Simulation summary

Calculations on O vacancy near the amorphous ZrO2/amorphous Al2O3 interface (a-ZrO2, 3.1 Å from interface 2, 2-Zr-bonded site, EF at a-ZrO2 VBM, chemical potential from the O2 molecule) with HSE06 (remark: one site in one model; a lower structure may be missing; not checked against measurements) yield a formation energy (charge +2) of -1.84 eV.